Formula & Symmetry & Case & Functional & Migration barrier for interstitial Cu along the easiest path, by HSE06 [eV] \\
\hline
gadolinium aluminate perovskite & #62 & ion: Cu, by: interstitial, directions: 1 & a search for hops corrected in HSE06 (with a learned potential, which alone relaxed some or all structures) & 0.62 \\